compound & space group & method & remark & maximum magnetic moment on an individual atom [μB] & saturation magnetization [T] & energy of the lowest non-ferromagnetic order relative to the ferromagnetic state [meV per magnetic atom] \\
\hline
CuLiPO$_{4}$ & I-4, tetragonal & vdW-DF3-opt2 & the magnetic order is undecided & 0.61 & 0.14 & 3 \\